{"compound": "Mn2Ga3", "space_group": "#83", "system": "Zn_Ga (next to 8 Ga and 4 Mn), 1 in 18", "method": "DFT-r2SCAN", "a-axis lattice constant [Å]": 6.100, "unit-cell edge length c [Å]": 3.816, "average of the 12 shortest interatomic distances from the doping site [Å]": 2.715, "relative change in mean atomic volume [%]": -0.309}
{"compound": "MnRuIrGe(110) surface", "space_group": "#216", "system": "6.3 Å film", "method": "DFT-r2SCAN", "electron work function [eV]": 4.61}
{"compound": "SnPt4Se10", "space_group": "P-3m1", "method": "HSE06+D3(BJ)", "elastic stiffness constant C33 [GPa]": 50.06, "elastic stiffness constant C44 [GPa]": 32.58, "Hill-averaged Poisson ratio": 0.254}
{"compound": "BaLaNi2As2", "space_group": "#164", "method": "DFT (LDA)", "remark": "doubtful: it includes the strain energy of another functional's geometry", "formation energy per atom [eV atom⁻¹]": -0.94}
{"compound": "Mn2Cr3AlS8", "space_group": "#166", "system": "Mn_Cr[0], 28-atom cell", "method": "SOGGA11", "total spin magnetic moment of the cell [Bohr magnetons]": 1, "highest spin moment of any atom [Bohr magnetons]": 4.115}
{"compound": "InGa3TeSe3", "space_group": "P1", "system": "Al substituting for Ga (next to 1 Ga, 2 Se and 1 Te), 1 in 12", "method": "PBEsol+D3(BJ)", "calculated widest gap in the density of states around E_F [eV]": 0.515, "calculated highest occupied to lowest unoccupied eigenvalue gap [eV]": 0.515}
{"compound": "GaAl5P5As", "space_group": "#6", "system": "Al_i[0], 24-atom cell", "method": "DFT-PBEsol", "calculated highest occupied to lowest unoccupied eigenvalue gap [eV]": 0.000}
{"compound": "La2H4BrCl", "space_group": "#10", "method": "HSE06+D3", "average distance from Br to its 7 nearest neighbors [Å]": 3.113, "average distance from Cl to its 7 nearest neighbors [Å]": 2.974}